r2SCAN+rVV10 gives Bi2Se3 (R-3c) a formation energy of -0.36 eV/atom. When Bi2Se3 (R-3m) is measured, the formation enthalpy is -140.2 kJ/mol.

r2SCAN gives GaTiN (Pmmn) a formation energy of -1.24 eV/atom.